Relaxed structures from a DFT study of these cases:
- atomic Si on the Al-terminated θ-CuAl2(001) surface; 1.4 Si atoms/nm²
- subsurface interstitial Si under the Al-terminated θ-CuAl2(001) surface; 1.4 Si atoms/nm²
- inward diffusion of Si at the Al-terminated θ-CuAl2(001) surface; 1.4 Si atoms/nm²
- outward diffusion of Si at the Al-terminated θ-CuAl2(001) surface; 1.4 Si atoms/nm²
- the transition state for diffusion of Si into the Al-terminated θ-CuAl2(001) surface; 1.4 Si atoms/nm²

They can include metastable forms, forms that only their symmetry keeps from distorting, and reference structures, such as a clean host or a free molecule. Many lattices were held, and may come from another functional. Learned potentials proposed many of the starting structures, and made any amorphous part.

A slab (48 Al, 20 Cu and 1 Si atoms), relaxed in rev-vdW-DF2 with the first 24 atoms held:
69
Lattice="8.5418 0 0 0 8.5418 0 0 0 25.7" pbc="T T F"
Al 2.135 0.783 5.5
Al 5.054 2.135 5.5
Al 7.758 2.135 5.5
Al 2.135 3.488 5.5
Al 6.406 5.054 5.5
Al 0.783 6.406 5.5
Al 3.488 6.406 5.5
Al 6.406 7.758 5.5
Cu 0 0 6.717
Cu 4.271 0 6.717
Cu 0 4.271 6.717
Cu 4.271 4.271 6.717
Al 6.406 0.783 7.934
Al 0.783 2.135 7.934
Al 3.488 2.135 7.934
Al 6.406 3.488 7.934
Al 2.135 5.054 7.934
Al 5.054 6.406 7.934
Al 7.758 6.406 7.934
Al 2.135 7.758 7.934
Cu 0 0 9.15
Cu 4.271 0 9.15
Cu 0 4.271 9.15
Cu 4.271 4.271 9.15
Al 2.136 0.787 10.367
Al 5.034 2.133 10.363
Al 7.76 2.139 10.367
Al 2.129 3.506 10.363
Al 6.407 5.045 10.355
Al 0.777 6.406 10.368
Al 3.502 6.416 10.357
Al 6.401 7.767 10.373
Cu 0.002 0.007 11.551
Cu 4.262 0.005 11.568
Cu 4.268 4.281 11.568
Cu 8.535 4.275 11.558
Al 6.395 0.789 12.739
Al 0.789 2.146 12.75
Al 6.406 3.498 12.743
Al 2.116 5.054 12.748
Al 7.749 6.412 12.74
Al 3.496 2.135 12.758
Al 5.044 6.43 12.767
Al 2.135 7.768 12.761
Cu 4.253 0.014 14.016
Cu 8.538 0.012 13.954
Cu 4.254 4.286 13.966
Cu 8.527 4.274 13.988
Al 7.733 2.143 15.143
Al 6.383 7.798 15.135
Al 2.113 0.788 15.181
Al 5.03 2.14 15.21
Al 2.097 3.499 15.191
Al 6.385 5.069 15.168
Al 0.743 6.408 15.161
Al 3.456 6.431 15.2
Cu 4.242 4.309 16.369
Cu 8.496 8.537 16.438
Cu 8.473 4.278 16.488
Cu 4.236 8.534 16.557
Al 6.41 0.861 17.434
Al 0.782 2.122 17.439
Al 7.586 6.426 17.389
Al 2.054 7.69 17.45
Si 5.04 6.435 17.463
Al 3.442 2.18 17.572
Al 6.389 3.487 17.6
Al 2.007 5.027 17.596
Al 4.271 4.506 18.974

A slab (48 Al, 20 Cu and 1 Si atoms), relaxed in rev-vdW-DF2 with the first 24 atoms held:
69
Lattice="8.5418 0 0 0 8.5418 0 0 0 25.7" pbc="T T F"
Al 2.135 0.783 5.5
Al 5.054 2.135 5.5
Al 7.758 2.135 5.5
Al 2.135 3.488 5.5
Al 6.406 5.054 5.5
Al 0.783 6.406 5.5
Al 3.488 6.406 5.5
Al 6.406 7.758 5.5
Cu 0 0 6.717
Cu 4.271 0 6.717
Cu 0 4.271 6.717
Cu 4.271 4.271 6.717
Al 6.406 0.783 7.934
Al 0.783 2.135 7.934
Al 3.488 2.135 7.934
Al 6.406 3.488 7.934
Al 2.135 5.054 7.934
Al 5.054 6.406 7.934
Al 7.758 6.406 7.934
Al 2.135 7.758 7.934
Cu 0 0 9.15
Cu 4.271 0 9.15
Cu 0 4.271 9.15
Cu 4.271 4.271 9.15
Al 2.135 3.449 10.219
Al 2.135 0.766 10.319
Al 5.072 2.142 10.301
Al 7.742 2.142 10.303
Al 0.751 6.427 10.339
Al 3.518 6.427 10.34
Al 6.406 5.054 10.369
Al 6.406 7.758 10.381
Cu 0.034 4.319 11.627
Cu 4.237 4.319 11.626
Cu 4.294 8.535 11.604
Cu 8.519 8.535 11.604
Al 2.13 5.831 12.732
Al 6.407 0.599 12.887
Al 0.12 2.058 12.888
Al 4.152 2.059 12.884
Si 2.136 3.406 12.895
Al 6.407 3.615 12.855
Al 5.058 6.436 12.874
Al 7.752 6.436 12.875
Al 2.135 8.416 12.931
Cu 0.031 4.321 14.131
Cu 4.237 4.321 14.129
Cu 4.305 0.016 14.219
Cu 8.506 0.015 14.221
Al 6.404 5.058 15.345
Al 0.776 6.445 15.371
Al 3.493 6.446 15.368
Al 6.404 7.769 15.43
Al 2.133 0.771 15.494
Al 5.057 2.167 15.46
Al 7.755 2.167 15.463
Al 2.133 3.479 15.508
Cu 0.022 4.29 16.668
Cu 4.245 4.289 16.664
Cu 4.285 0.002 16.77
Cu 8.524 0 16.773
Al 6.404 0.915 17.683
Al 0.802 2.148 17.715
Al 3.464 2.149 17.712
Al 6.404 3.579 17.678
Al 2.135 5.116 17.667
Al 5.078 6.38 17.657
Al 7.717 6.38 17.653
Al 2.135 7.74 17.717

A slab (48 Al, 20 Cu and 1 Si atoms), relaxed in rev-vdW-DF2 with the first 24 atoms held:
69
Lattice="8.5418 0 0 0 8.5418 0 0 0 25.7" pbc="T T F"
Al 2.135 0.783 5.5
Al 5.054 2.135 5.5
Al 7.758 2.135 5.5
Al 2.135 3.488 5.5
Al 6.406 5.054 5.5
Al 0.783 6.406 5.5
Al 3.488 6.406 5.5
Al 6.406 7.758 5.5
Cu 0 0 6.717
Cu 4.271 0 6.717
Cu 0 4.271 6.717
Cu 4.271 4.271 6.717
Al 6.406 0.783 7.934
Al 0.783 2.135 7.934
Al 3.488 2.135 7.934
Al 6.406 3.488 7.934
Al 2.135 5.054 7.934
Al 5.054 6.406 7.934
Al 7.758 6.406 7.934
Al 2.135 7.758 7.934
Cu 0 0 9.15
Cu 4.271 0 9.15
Cu 0 4.271 9.15
Cu 4.271 4.271 9.15
Al 2.139 0.781 10.359
Al 5.041 2.137 10.352
Al 7.757 2.139 10.371
Al 2.136 3.488 10.379
Al 6.41 5.035 10.378
Al 0.774 6.397 10.368
Al 3.491 6.403 10.352
Al 6.405 7.757 10.355
Cu 8.538 0.001 11.548
Cu 4.275 8.54 11.544
Cu 4.268 4.265 11.573
Cu 8.54 4.256 11.584
Al 6.401 0.81 12.746
Al 0.829 2.141 12.734
Al 5.077 6.399 12.722
Al 2.15 7.741 12.72
Al 3.598 2.135 12.839
Al 6.397 3.489 12.794
Al 2.138 5.032 12.766
Al 7.78 6.393 12.755
Cu 0.012 0.036 13.947
Cu 4.307 8.498 13.942
Cu 4.29 4.307 14.004
Cu 8.533 4.239 14.051
Al 2.193 0.799 15.063
Al 0.83 6.41 15.074
Al 3.536 6.441 15.137
Al 6.429 7.729 15.137
Al 7.681 2.104 15.153
Al 2.142 3.513 15.155
Al 6.409 5.003 15.248
Cu 4.395 0.128 16.403
Cu 0.043 8.493 16.37
Cu 4.26 4.336 16.502
Si 5.68 2.32 16.619
Cu 8.521 4.187 16.577
Al 3.237 2.164 17.291
Al 2.098 5.262 17.399
Al 7.93 6.406 17.439
Al 2.196 7.972 17.493
Al 0.712 1.973 17.65
Al 4.67 6.583 17.684
Al 6.509 0.139 17.859
Al 6.222 4.477 18.119
Al 7.109 2.342 19.113

A slab (48 Al, 20 Cu and 1 Si atoms), relaxed in rev-vdW-DF2 with the first 24 atoms held:
69
Lattice="8.5418 0 0 0 8.5418 0 0 0 25.7" pbc="T T F"
Al 2.135 0.783 5.5
Al 5.054 2.135 5.5
Al 7.758 2.135 5.5
Al 2.135 3.488 5.5
Al 6.406 5.054 5.5
Al 0.783 6.406 5.5
Al 3.488 6.406 5.5
Al 6.406 7.758 5.5
Cu 0 0 6.717
Cu 4.271 0 6.717
Cu 0 4.271 6.717
Cu 4.271 4.271 6.717
Al 6.406 0.783 7.934
Al 0.783 2.135 7.934
Al 3.488 2.135 7.934
Al 6.406 3.488 7.934
Al 2.135 5.054 7.934
Al 5.054 6.406 7.934
Al 7.758 6.406 7.934
Al 2.135 7.758 7.934
Cu 0 0 9.15
Cu 4.271 0 9.15
Cu 0 4.271 9.15
Cu 4.271 4.271 9.15
Al 2.136 0.767 10.339
Al 2.124 3.501 10.348
Al 6.401 7.759 10.341
Al 5.056 2.132 10.361
Al 7.765 2.137 10.377
Al 6.406 5.039 10.365
Al 0.77 6.396 10.37
Al 3.483 6.406 10.355
Cu 4.258 4.265 11.565
Cu 8.527 4.258 11.579
Cu 4.272 8.54 11.568
Cu 8.533 8.535 11.554
Al 3.453 2.135 12.733
Al 2.141 7.712 12.734
Al 6.406 0.786 12.774
Al 0.759 2.137 12.768
Al 6.399 3.497 12.808
Al 2.114 5.025 12.786
Al 5.051 6.392 12.768
Al 7.75 6.377 12.774
Cu 0.016 8.51 13.95
Cu 4.266 4.266 14.002
Cu 4.283 8.515 13.998
Cu 8.536 4.243 14.056
Al 2.162 0.76 15.097
Al 4.92 2.108 15.111
Al 7.798 2.086 15.171
Al 2.149 3.459 15.158
Al 6.409 5.091 15.217
Al 0.773 6.371 15.16
Al 3.52 6.399 15.182
Al 6.424 7.739 15.2
Cu 0.029 0 16.396
Cu 4.306 0.013 16.486
Cu 4.29 4.325 16.534
Cu 8.419 4.185 16.657
Si 6.223 3.013 17.034
Al 1.282 2.05 17.405
Al 2.108 5.151 17.415
Al 2.151 7.89 17.583
Al 6.496 0.49 17.7
Al 8.219 6.538 17.712
Al 4.623 6.553 17.802
Al 6.447 4.878 18.756
Al 7.701 2.535 19.112
